Q: What does r²SCAN give for cleavage through a sheet of Y on Al sites in the (111) plane of Al in Fm-3m (3.63 Y per nm² or 1 per 4 primitive cells of the plane, neutral cell, cut between atomic planes 2.30 Å apart)?
A: The cohesive stress at a rigid separation of 0.25 Å is 9.73 GPa, the cohesive stress at a rigid separation of 0.45 Å is 12.3 GPa, the cohesive stress at a rigid separation of 0.51 Å is 12.4 GPa, the cohesive stress at a rigid separation of 0.65 Å is 12.0 GPa, the cohesive stress at a rigid separation of 0.9 Å is 10.2 GPa and the cohesive stress at a rigid separation of 1.4 Å is 6.26 GPa.